DFT results

Within DFT-PBEsol, the (110) facet of CoNi5Cu4 intermetallic (#123) (film 5.2 angstroms in thickness) is found to have a surface energy of 2.4 J/m2.
Within DFT-HSE06, Pt2GeSi2 (#11) (remark: doubtful: it includes the strain energy of another functional's geometry) is found to have a formation energy per atom of -0.5 eV per atom.
Within MACE-MPA-0 (machine-learned potential), neutral interstitial O (O_{i}) in Ir7Pt intermetallic (#225) (Pt-rich case, periodic cell with 32 atoms) is found to have a formation energy E_f of 2.6 eV.
Within DFT-r2SCAN, neutral interstitial N (N_{i}) in ordered HfTa0.5Nb0.5C2 (#139) (32-atom supercell, elemental reference states) is found to have a formation energy E_f of 3.6 eV.
CuGa2AsTe2 (#119) was studied in DFT-r2SCAN, where its formation energy per atom equals -0.4 eV per atom.
Within HISS, Ir4YBiO12 (C2/m) is found to have a volume of 12 Å³/atom.
Within DFT-r2SCAN, a neutral vacant Zn site (Va_{Zn}) in BeZnSn2As4 (beryllium zinc tin arsenide) (#121) (32-atom supercell, elemental reference states) is found to have a formation energy E_f of 2.8 eV.
A Zn dopant on a Ge site (Zn_{Ge}) (site 1 of 3) in Sr2AgGa3Ge4 (strontium silver gallium germanide) (#21) (1 of 12 replaced) was studied in DFT-r2SCAN, where its c-axis lattice parameter equals 10.32 Å, its average of the 4 shortest interatomic distances from the doping site equals 2.568 Å and its ΔV_atom/V_atom equals -0.816 %.
A Pb dopant on an In site (Pb_{In}) (next to 5 In and 6 Pd) in PdIn intermetallic (#12) (1 of 15 replaced) was studied in DFT (LDA) (remark: doubtful: it includes the strain energy of another functional's geometry), where its substitution energy E_sub equals 0.6 eV.
The (010) facet of Pb4SnSSe4 (#12) (film 8.5 angstroms in thickness) was studied in HISS, where its electron affinity χ equals 3.3 eV.
Within MACE-MPA-0 (machine-learned potential), Pd5O8 (palladium oxide) (#216) is found to have a Voigt–Reuss–Hill shear modulus of 18.83 GPa, a VRH-averaged elastic modulus E of 53.42 GPa, a C11 of 120.9 GPa, a C12 of 102.9 GPa, a C44 of 30.81 GPa and a Γ-point frequency of the computational cell's topmost phonon branch of 507.4 cm⁻¹.
Within PET-OMAD-S (machine-learned potential), the (0001) facet of BaPb3 intermetallic (#166) (film 5.7 angstroms in thickness) is found to have a surface energy of 0.3 J/m2.
Within DFT-PBEsol, the (001) facet of V6Mo2Mn intermetallic (#12) (film 12.6 angstroms in thickness) is found to have an electronic density of states near the Fermi level (within about 0.2 eV) of 1.065 states/eV per atom.
Within DFT-HSE06, a Bi dopant on a Si site (Bi_{Si}) in Ti2SiN (#194) (1 of 8 replaced) is found to have a substitution energy E_sub of 2.6 eV.
Within DFT-PBEsol, the (100) facet of Pd3Ni7 intermetallic (#12) (film 6.4 angstroms in thickness) is found to have a surface energy of 2.3 J/m2.
Within rVV10, ordered GeS0.5Te0.5 (#26) (remark: doubtful) is found to have a me* of 0.22 mₑ.